Computed values

Formula & Symmetry & System & Method & Remark & Isotropic ²⁷Al hyperfine coupling a [MHz] & Axial ²⁷Al hyperfine coupling b (A∥ = a + 2b) [MHz] \\
\hline
wurtzite aluminum nitride & P6$_3$mc, #186 & Ca-Ti pair (CaAl–TiAl), charge +1, spin 1/2, about C1 symmetry, nucleus: Al with 4 N at 1.86 to 1.94 Å, 1.94 Å from the atom with the most spin & PBEsol on HSE06 geometries & the isotropic part lacks core polarization & -15.0 & 0.61 \\
alpha-aluminum oxide & R$\bar{3}$c, #167 & C-Si pair (CO–SiAl), charge +2, spin 1/2, about C1 symmetry, nucleus: Al with 5 O at 1.84 to 1.98 Å and 1 C at 2.09 Å, 2.09 Å from the atom with the most spin & PBEsol on HSE06 geometries & the isotropic part lacks core polarization & 30.8 & 5.85 \\